Computed values

Within PBEsol, LaOCl (P4/nmm) (at 1.5 GPa) is found to have an effective mass of electrons of 0.67 m0.